DFT results

According to r2SCAN, the (001) surface of LaCo2As2 (I4/mmm) (ending in half a plane of La over As) has a WF of 2.11 eV.

According to r2SCAN, the (10-11) surface of PdAuBi2 (P-3m1) (ending in Bi over Au) has a WF of 4.28 eV.

At the r2SCAN level, the (10-10) Fe₂Ga₃ surface (P-3m1) (terminated by FeGa over FeGa) shows a WF of 4.14 eV.

At the r2SCAN level, the (101) TiRuSi surface (Ima2) (terminated by TiSi₂ over Ti) shows a WF of 4.41 eV.

According to r2SCAN, the (10-11) Pd₂₅Ge₉ surface (P-3) (terminated by 2 Pd (out of 3 Pd) over Pd) has a WF of 4.61 eV.

According to r2SCAN+rVV10, the (101) Cu₂ZnGaTe₄ surface (I-42m) (terminated by a half layer of Zn over Te) has a WF of 4.93 eV.

At the r2SCAN level, the (311) half-Heusler LiZnN surface (terminated by a half layer of Li over N) shows a WF of 3.18 eV.

At the r2SCAN level, the (111) Ti₂VIr surface (Ama2) (terminated by TiV over 2 Ir) shows a WF of 3.90 eV.

According to r2SCAN, the (001) UMn₂Ge₂ surface (I4/mmm) (terminated by a half layer of U over Ge) has a WF of 3.04 eV.

At the r2SCAN level, the (021) ScTa₄B₆ surface (Cmmm) (terminated by Ta over Ta) shows a WF of 4.23 eV.

According to r2SCAN, the (101) CoPt₂ surface (I4/mmm) (terminated by a half layer of Co over Pt) has a WF of 4.86 eV.

According to r2SCAN, the (0001) surface of Ca2PdAuAs2 (P-6m2) (ending in Ca over PdAs) has a WF of 2.86 eV.

According to r2SCAN, the (001) B₄C surface (Cm) (terminated by 2 B over BC) has a WF of 5.14 eV.

At the r2SCAN level, the (001) Mg₂B₂₅ surface (P-4n2) (terminated by Mg over 2 B) shows a WF of 4.32 eV.

At the r2SCAN level, the (10-10) TmMgGa surface (P-62m) (terminated by Mg over TmMgGa) shows a WF of 3.39 eV.

According to r2SCAN, the (011) LaGe₅ surface (Immm) (terminated by Ge over La) has a WF of 4.14 eV.

At the r2SCAN+rVV10 level, the (010) LaCrSb₃ surface (Pbcm) (terminated by Sb over a half layer of La₂Sb₂ and 2 Sb) shows a WF of 4.06 eV.

At the r2SCAN level, the (001) CaMg₄Ag surface (Pmma) (terminated by Ca over 2 Mg) shows a WF of 3.07 eV.

At the r2SCAN level, the (110) spinel CuCr₂Se₄ surface (terminated by CuCrSe₂ over Se) shows a WF of 5.55 eV.

According to r2SCAN, the (10-11) surface of Sc2SeS (R3m) (ending in Sc over Se) has a WF of 2.63 eV.

According to r2SCAN, the (001) SrRu₂Ge₂ surface (I4/mmm) (terminated by a half layer of Sr over Ge) has a WF of 1.90 eV.

According to r2SCAN, the (111) ZrNi₄Zn surface (F-43m) (terminated by a half layer of Zn over Ni) has a WF of 4.37 eV.

According to r2SCAN, the (100) ordered W₀.₇₅Mo₀.₂₅ surface (P4/mmm) (terminated by WMo over 2 W) has a WF of 4.70 eV.

According to r2SCAN+rVV10, the (0001) Cu₃TaTe₃Se surface (R3m) (terminated by Ta over 3 Te) has a WF of 4.12 eV.